Computed values

We ran r2SCAN+rVV10 on antipolar orthorhombic (Pbca) Hf0.5Zr0.5O2 with Se on 6.25% of the anion sites (stress-free, one quasi-random Hf16Zr16O60Se4 cell) (remark: the antipolar phase is strongly distorted) and found that its Q_Bader(Hf), mean is 2.70 e, its Q_Bader(Zr), mean is 2.62 e, its Q_Bader(O), mean is -1.35 e and its Q_Bader(Se), mean is -1.05 e.